DFT results

CrAg3Te4 [P-43m] by PBEsol -> density 5.817 g/cm^3, average distance from each atom to its closest neighbor 2.623 Å, unit-cell edge length a 6.324 Å, ⟨d⟩ from the Te site to its 4 NNs 2.663 Å
N2 Pb1 Zr1 [R-3m] by r2SCAN -> density 9.133 g/cm^3, average distance from each atom to its closest neighbor 2.367 Å, unit-cell edge length a 3.362 Å, lattice parameter c 18.19 Å, ⟨d⟩ from the Pb site to its 6 NNs 2.708 Å
Zn3BN3 [P4/mmm] by PBEsol -> density 5.741 g/cm^3, average distance from each atom to its closest neighbor 1.744 Å, unit-cell edge length a 3.022 Å, lattice parameter c 7.884 Å, mean radius of the first coordination shell around the zinc site 2.163 Å
Cd1 In2 Pd3 Y3 [Amm2] by r2SCAN -> density 7.863 g/cm^3, average distance from each atom to its closest neighbor 2.867 Å, unit-cell edge length a 3.863 Å, lattice parameter b 13.20 Å, lattice parameter c 7.688 Å, ⟨d⟩ from the In site to its 12 NNs 3.158 Å
Al1 Au3 O6 [P-1] by r2SCAN -> density 9.681 g/cm^3, average distance from each atom to its closest neighbor 1.927 Å, unit-cell edge length a 4.392 Å, lattice parameter b 5.487 Å, lattice parameter c 5.487 Å, ⟨d⟩ from the Al site to its 6 NNs 1.903 Å
Br1 Cl4 Cs2 I1 Pt1 [I4mm] by r2SCAN -> density 4.496 g/cm^3, average distance from each atom to its closest neighbor 2.702 Å, unit-cell edge length a 7.782 Å, lattice parameter c 9.873 Å, ⟨d⟩ from the Pt site to its 6 NNs 2.426 Å
Al5 La1 Sr4 [P4/mmm] by r2SCAN -> density 3.430 g/cm^3, average distance from each atom to its closest neighbor 3.377 Å, unit-cell edge length a 3.941 Å, lattice parameter c 19.46 Å, mean radius of the first coordination shell around the aluminum site 3.514 Å
Ag1 In2 Li1 Te4 [P1] by PBEsol -> density 5.447 g/cm^3, average distance from each atom to its closest neighbor 2.716 Å, unit-cell edge length a 7.802 Å, lattice parameter b 7.829 Å, lattice parameter c 9.053 Å
Co1 Fe6 [R-3m] by PBEsol -> density 9.485 g/cm^3, average distance from each atom to its closest neighbor 2.396 Å, unit-cell edge length a 2.406 Å, lattice parameter c 41.28 Å, ⟨d⟩ from the Fe site to its 12 NNs 2.405 Å
C1 Ge14 Si1 [P3m1] by r2SCAN -> density 5.150 g/cm^3, average distance from each atom to its closest neighbor 2.360 Å, unit-cell edge length a 3.911 Å, lattice parameter c 25.73 Å, ⟨d⟩ from the C site to its 4 NNs 2.250 Å
AuAlSTe [I212121] by PBEsol -> density 6.452 g/cm^3, average distance from each atom to its closest neighbor 2.434 Å, unit-cell edge length a 5.855 Å, lattice parameter b 5.939 Å, lattice parameter c 11.36 Å, ⟨d⟩ from the Au site to its 4 NNs 2.612 Å
As1 I1 Te1 [C2/m] by HSE06+D3 -> density 5.700 g/cm^3, average distance from each atom to its closest neighbor 2.767 Å, unit-cell edge length a 14.07 Å, lattice parameter b 4.037 Å, lattice parameter c 9.126 Å, cell angle beta (conventional cell) 132.2 degrees
B2 Ge1 Mg1 N4 [I-42m] by HSE06 -> density 4.318 g/cm^3, average distance from each atom to its closest neighbor 1.708 Å, unit-cell edge length a 4.004 Å, lattice parameter c 8.378 Å, ⟨d⟩ from the B site to its 4 NNs 1.646 Å
Hg1 Mg1 Se1 Te1 [R3m] by PBEsol -> density 5.805 g/cm^3, average distance from each atom to its closest neighbor 2.646 Å, unit-cell edge length a 4.453 Å, lattice parameter c 21.56 Å, ⟨d⟩ from the Mg site to its 4 NNs 2.706 Å
ordered Mg0.2Hg0.8S [P3m1], 10% unlike-species pairs, P3m1 ordering by HSE06 -> density 6.452 g/cm^3, average distance from each atom to its closest neighbor 2.533 Å, unit-cell edge length a 4.166 Å, lattice parameter c 33.80 Å
La5 Sn3 [P63/mcm] by PBEsol -> density 6.648 g/cm^3, average distance from each atom to its closest neighbor 3.267 Å, unit-cell edge length a 9.433 Å, lattice parameter c 6.812 Å, ⟨d⟩ from the Sn site to its 9 NNs 3.410 Å